Simulation summary

With r²SCAN with HSE06 band edges, we obtain for Na_Zn in wurtzite ZnO (remark: a further charge may be stable; this method missed its lab check) a highest stable charge of 0.00 e and a lowest stable charge of -1 e.
With HSE06, we obtain for a vacancy of W in free-standing monolayer WS2 (2H) under 2% biaxial compression (remark: a further charge may be stable; a charge is only barely stable) a highest stable charge of 1 e and a lowest stable charge of -2 e.
Calculations on As_N in monoclinic GaAl₇N₈ [Cm, monoclinic] (ordered alloy, 2a site coordinated by 3 Al and 1 Ga at an average distance of 1.91 Å) with HSE06 (remark: a further charge may be stable; a charge may not be stable) yield a highest stable charge of 6 e.
Calculations on vanadium incorporated on the zirconium sublattice in ferroelectric orthorhombic ZrO₂ with DD-RSH-CAM (remark: this method missed its lab check) yield a highest stable charge of 1 e.
With r²SCAN with HSE06 band edges, we obtain for Sb_Ba in tetragonal perovskite BaTiO₃ (remark: the perfect host is probably unstable at 0 K; a further charge may be stable) a highest stable charge of 3 e and a lowest stable charge of 1 e.
With HSE06, we obtain for As_Be in wurtzite BeO a highest stable charge of 3 e and a lowest stable charge of -5 e.
With r²SCAN+rVV10 with HSE06 band edges, we obtain for Cu on As's site in As2Se3 [C2/m] (on the 4i site with 6 Se neighbours at a mean 2.68 Å) (remark: a charge may not be stable; a further charge may be stable; this method missed its lab check) a highest stable charge of 2 e.
Calculations on Bi_Hf in hafnon (HfSiO₄) with r²SCAN with HSE06 band edges (remark: this method missed its lab check) yield a highest stable charge of 1 e and a lowest stable charge of -1 e.